Simulation summary

r²SCAN gives the Al_In-H complex near the amorphous Al2O3/bixbyite In2O3(001) interface (6.6 Å deep in bixbyite-phase In2O3, relative to interface 1) (remark: one site in one model; shallow levels aren't counted) a charge state stable throughout the bixbyite In2O3 bandgap of 1 e.